r2SCAN+rVV10 on rev-vdW-DF2 geometries gives an ordered monolayer of the amine C8H19N (R-NH2 → RNH2*, R = octyl) on (111) face of bare aluminum (coverage 4.15 molecules nm⁻², 2 per surface cell) (remark: not checked against measurements) a work function of the bare surface of 4.15 eV.